First-principles data

InTaF6 [R-3] was studied in DFT-r2SCAN, where its V/N equals 16.3 A^3/atom.